Within r2SCAN+rVV10, CrAlCoBSe6 [P-31m, No. 162] is found to have a density of 5.58 g/cm³, an energy above competing phases of 226 meV/atom, a cohesive energy of 3.90 eV/atom and a states at Fermi level of 0.27 per eV per atom.
Within r2SCAN+rVV10, Sb4Se3S3 [P21/m] is found to have a density of 5.16 g/cm³, an energy above competing phases of 1 meV/atom and a cohesive energy of 3.15 eV/atom.
the GaIrMn6 (100) surface [Fm-3m, No. 225] was studied in r2SCAN, where its surface energy equals 1.7 J/m².
the kappa-carbide AlFe3C (111) surface was studied in PBEsol, where its work function equals 5.2 eV.
Within HSEsol, Cs2SbBrCl5 [I41/amd, No. 141] is found to have a net magnetic moment of 0.0 μB per atom.
Within r2SCAN, LaMgNiN3 [Pmmn] is found to have a largest atomic moment of 0.70 μB, a magnetisation of 0.29 T, a size of the spin polarisation at Fermi level of 89 % and a lead of parallel spins over the best other order of 18 meV per magnetic atom.
the TaAg4Sb3O12 (21-31) surface [R3m, No. 160] was studied in r2SCAN (remark: may be polar), where its surface energy equals 1.2 J/m².
SnS3 [P21212] was studied in r2SCAN+rVV10, where its net magnetic moment equals 0.0 μB per atom.
ScKCs2F6 [Fm-3m, No. 225] was studied in r2SCAN, where its net magnetic moment equals 0.0 μB per atom.
Within r2SCAN, In2Zn3O4 [R-3m, No. 166] is found to have a volume of 14 Å³ per atom.
Within r2SCAN, Zr2SiN4 [Cmce, No. 64] is found to have a volume of 12 Å³ per atom.
Co2IrSn [P-3] was studied in r2SCAN, where its density equals 11.63 g/cm³, its energy above competing phases equals 208 meV/atom, its cohesive energy equals 4.88 eV/atom and its states at Fermi level equals 0.63 per eV per atom.
Ru2SiO6 [P21] was studied in r2SCAN, where its density equals 5.47 g/cm³, its energy above competing phases equals 52 meV/atom, its cohesive energy equals 5.56 eV/atom and its states at Fermi level equals 0.24 per eV per atom.
Within r2SCAN+rVV10, the Au2CaBaAs2 (211) surface [Pnnm, No. 58] is found to have a surface energy of 0.8 J/m².
AlRhTiO5 [P2/c] (no spin) was studied in r2SCAN+U, where its formation energy equals -2.6 eV per atom.
TaKS4 [P31, No. 144] was studied in r2SCAN, where its net magnetic moment equals 0.0 μB per atom.
Within PBEsol+DMFT at 600 K with a fixed double counting, AgPd5Ni3 [Cmmm, No. 65] is found to have a magnetic ions' share of the states at the poorer edge of the gap by DMFT, taken as 0 if there is no gap or a wide band sets it of 0.00 %.
Within r2SCAN+rVV10, the (10-14) surface of Au2Sn3S4 [R-3m] is found to have a surface energy of 0.2 J/m².
PdY2O4 [Pbca, No. 61] (non-spin-polarized) was studied in r2SCAN, where its volume equals 13 Å³ per atom.
Ni2Y2O5 [P-1, No. 2] was studied in r2SCAN+U, where its density equals 5.63 g/cm³ and its energy above competing phases equals 94 meV/atom.
the CsSb (101) surface [P212121, No. 19] was studied in r2SCAN+rVV10, where its surface energy equals 0.2 J/m².
AlMn3Ti2 [P63/mmc, No. 194] (double counting: fixed, bands: pbesol, kelvin: 600) was studied in PBEsol+DMFT at 600 K with a fixed double counting, paramagnetic, where its paramagnet's gap by DMFT equals 0.0 eV, its mass enhancement by DMFT equals 1.41, its electronic heat capacity coefficient γ by DMFT, per formula unit equals 16.2 mJ/(mol K²), its paramagnet's largest lasting local moment along one axis by DMFT equals 0.38 μB and its largest instantaneous local moment along one axis by DMFT equals 2.01 μB.
Within r2SCAN+rVV10, GeNb2O7 [I4/mcm, No. 140] is found to have a volume of 13 Å³ per atom.
Ni10MnV4 [Immm, No. 71] was studied in r2SCAN, where its volume equals 11 Å³ per atom.